With r2SCAN meta-GGA, we obtain for interstitial H at the WSi₂(110)/TaN(0001) coincidence interface (tetragonal WSi₂, Ta-terminated WC-type TaN) (one solute per 0.71 nm² of interface, lattice-matched at 4:9 surface cells with a 0.2° twist, mismatch strain of 3.1% and 2.3% taken up by TaN) (remark: not checked against measurements; an idealized interface, with no sites tried inside the TaN; the host has moments that may be an artifact; the conductor would break within itself first) an E_seg,FS (interstitial site in bulk WSi₂, solute on the WSi₂ fracture surface, negative if favourable) of -2.07 eV.
With r2SCAN meta-GGA, we obtain for tetragonal WSi₂(110)/TiN(111) CSL heterointerface (Ti-terminated TiN) with interstitial O (one solute per 0.71 nm² of interface, lattice-matched at 4:9 surface cells with a 0.2° twist, mismatch strain of 1.2% and 0.4% taken up by TiN) (remark: not checked against measurements; an idealized interface, with no sites tried inside the TiN; the conductor would break within itself first) an E_seg^FS, interstitial solute from bulk WSi₂ to the TiN fracture surface (negative = bound) of -7.12 eV.